Computed values

Calculations on C1 Ga3 Ge1 N3 in Pm (at 3 GPa) with HSE06 yield a calculated bandgap energy of 3.35 eV.

With vdW-DF3-opt2, we obtain for HfZr2TiN4 in P-6m2 a volume per atom of 11.2 Å^3/atom.

Calculations on Cd4 Mg2 S3 Se1 Te2 in P1 with PBEsol yield a Hill-averaged shear modulus G$_H$ of 15.42 GPa, a Young's modulus E in the Hill approximation of 41.96 GPa, a largest normal-mode wavenumber at the simulation cell's Brillouin-zone center of 336.7 1/cm, a mixing enthalpy with respect to Imm2 MgCd$_2$S$_2$Te and Imm2 MgCd$_2$Se$_2$Te of 1.320 meV per atom, a Voigt-Reuss-Hill Poisson ratio ν$_{VRH}$ of 0.361 and a v$_L$ (polycrystal) of 3.898 km s⁻¹.

Calculations on Cu6Ag2Ge in Imm2 with SevenNet-0 (machine-learned potential) yield a formation energy of 0.06 eV per atom.

Calculations on S6 Sn1 Zr2 in C2/m with r2SCAN+D3(BJ) yield a mean Zr–neighbor distance (6 nearest neighbors) of 2.569 Å.

With SevenNet-l3i5 (machine-learned potential), we obtain for Ir1 Li1 Te2 in P$\bar{3}$m1 a minimum optical phonon frequency ω$_{min}$ at the Γ point (imaginary modes negative) of 100.0 1/cm.

With r2SCAN, we obtain for MgSc2CSn in P4/mmm a volume per atom of 18.1 Å^3/atom.

Calculations on Ge3SSe5 in P3m1 with LDA yield a formation energy of -0.17 eV per atom.

With r2SCAN, we obtain for Ti3WPd2 in Cmmm (at 3 GPa) a D(E) averaged from about 0.2 eV below to about 0.2 eV above E$_F$ of 0.893 states/eV per atom.

With r2SCAN, we obtain for Mg3 O4 Zn1 in Pmm2 (-1.5% biaxial strain in the (001) plane) an isotropic average of the lattice thermal conductivity tensor at 300 K of 31.93 W m⁻¹ K⁻¹ and an average lattice thermal conductivity of the isotopically pure crystal at 300 K of 33.13 W m⁻¹ K⁻¹.

With MACE-MPA-0 (machine-learned potential), we obtain for YZrIr2Al in I-4m2 (remark: without LO-TO splitting) a maximum zone-center phonon frequency (no LO-TO splitting) of 311 1/cm.

With PET-MAD-S 1.6 (machine-learned potential), we obtain for LaLuV2O8 in I-4m2 (+1% biaxial strain in the (001) plane) a strain-induced change in total energy of 1.794 meV per atom and a direction-averaged in-plane stress σ$_{ip}$ (positive for tension) of 2.014 GPa.

Calculations on ScMo5 in C2/m (-0.75% biaxial strain in the (001) plane) with HSE06 yield a D(E) averaged from about 0.2 eV below to about 0.2 eV above E$_F$ of 0.542 states/eV per atom, a strain-induced change in total energy of 2.355 meV per atom and a direction-averaged in-plane stress σ$_{ip}$ (positive for tension) of -3.209 GPa.

Calculations on K2ThSnSe4 in P2/m with r2SCAN+D3(BJ)-ATM yield a CBM effective mass of 0.89 mₑ.

With HSE06+D3(BJ), we obtain for InSiTe2S in C2 (at 2 GPa) a calculated minimum direct energy gap of 1.474 eV.

With PBEsol, we obtain for chalcopyrite CuBSe$_2$ (+1.5% biaxial strain in the (001) plane, other dimensions held) a calculated bandgap energy of 1.34 eV.

Calculations on Au2 Ge2 Sc1 Y1 in P3m1 with PBEsol+SOC yield a calculated bandgap energy of 0.00 eV.

With r2SCAN+D3(BJ), we obtain for cinnabar-type mercuric selenide (+3% biaxial strain in the (11-20) plane, other dimensions held) a calculated bandgap energy of 1.31 eV. In the lab, unstrained HgSe (F-43m) shows a band gap of 0.0 eV (zero-gap material).

Calculations on V8SeS3 in I4mm with r2SCAN yield a D(E) averaged from about 0.4 eV below to about 0.4 eV above E$_F$ of 0.695 states/eV per atom.

Calculations on B1 Be2 F2 Fr1 O3 in R32 (+2% biaxial strain in the (0001) plane) with PBEsol yield a strain-induced change in total energy of 7.275 meV per atom and a direction-averaged in-plane stress σ$_{ip}$ (positive for tension) of 4.087 GPa.

Calculations on Br6 Cs1 Ge1 Sb1 in P312 with mTASK yield a calculated minimum direct energy gap of 3.899 eV.

With LDA, we obtain for BaCuZnIn in R3m a D(E) averaged from about 0.2 eV below to about 0.2 eV above E$_F$ of 0.695 states/eV per atom and a Fermi velocity averaged over the Fermi surface of 4.298 10⁵ m/s.

With RS-DDH, we obtain for Ga1 N2 Sc1 in Pmc2$_1$ a calculated minimum direct energy gap of 3.758 eV.

With r2SCAN-L, we obtain for Br2 Cs5 F2 H1 in C2/m a volume per atom of 35.3 Å^3/atom.